DFT results

Ti4S7O [P1] was studied in MACE-MPA-0 (machine-learned potential) (remark: doubtful), where its V/N equals 20.8 Å³ per atom.